GGA-PBE run on CsY3Te4 (space group R-3m) finished: ΔH_f = -1.4 eV atom⁻¹
r2SCAN+rVV10 run on La2Ni2Cd (space group P4/mbm) finished: ΔH_f = -0.3 eV atom⁻¹